DFT results

Q: What does r2SCAN give for Co2Ni7 (P-31m)?
A: The net magnetic moment is 0.97 μB/atom.

Task: estimate the r2SCAN+rVV10 result for C13H18N2O (P2_1, monoclinic).
Answer: mean electron effective mass 3.70 m_e

Task: estimate the r2SCAN+rVV10 result for Ti2Te3 (P-31c, trigonal).
Answer: states at the Fermi level per eV per atom of its element (Ti 3d) 0.96, states at the Fermi level per eV per atom of its element (Te 5s) 0.004 and states at the Fermi level per eV per atom of its element (Te 5p) 0.086

Task: estimate the r2SCAN result for Zr3CuZn8 (R3m, rhombohedral).
Answer: states at the Fermi level per eV per atom of its element (Zr 4d) 0.88, states at the Fermi level per eV per atom of its element (Cu 3d) 0.10 and states at the Fermi level per eV per atom of its element (Zn 3d) 0.010

Task: estimate the r2SCAN+U result for Fr2LiMoF6 (Fm-3m, cubic).
Answer: Curie Weiss temperature -1.5 K

Q: What does r2SCAN give for Y2PtSi3 (Fmmm, orthorhombic)?
A: The bulk modulus is 117 GPa.

Q: What does r2SCAN give for CuAl5 (P4/mmm, tetragonal)?
A: The states at the Fermi level is 0.35 per eV per atom.

Q: What does r2SCAN give for Y4PtSe3 (Cmmm)?
A: The absorption of a small sphere in water (400 to 700 nm) is 18 μm²/μm³ and the absorption of a small sphere in water (700 to 1350 nm) is 16 μm²/μm³.

Q: What does r2SCAN+rVV10 give for SnAsSe3 (P6_3mc, hexagonal)?
A: The electrons per atom (filled shells, Sn 5s) is 1.6, the band centre from the Fermi level (filled shells, Sn 5s) is -6.77 eV, the electrons per atom (filled shells, Sn 5p) is 2.0, the electrons per atom (filled shells, As 4s) is 1.9, the band centre from the Fermi level (filled shells, As 4s) is -10.71 eV and the electrons per atom (filled shells, As 4p) is 2.7.

Q: What does r2SCAN+rVV10 give for K(NH3)2S (C2/c, monoclinic)?
A: The nearest neighbours (N–H) is 1.02 Å, the nearest neighbours (H–S) is 2.49 Å and the nearest neighbours (K–N) is 2.92 Å.

Task: estimate the r2SCAN result for TiMo3B4 (Amm2, orthorhombic).
Answer: nearest neighbours (B–B) 1.82 Å, nearest neighbours (Mo–B) 2.32 Å and nearest neighbours (Ti–B) 2.32 Å

Q: What does r2SCAN give for Mg2Ir (Cmcm)?
A: The unscreened plasma energy of free electrons is 4.77 eV, the least unscreened plasma energy over polarisations is 3.85 eV, the lowest plasmon is 14.02 eV, the plasmonic quality −ε1/ε2 at 633 nm is 0.09, the sunlight absorbed by an opaque piece is 45 % and the daylight through a 10 nm film is 27 %.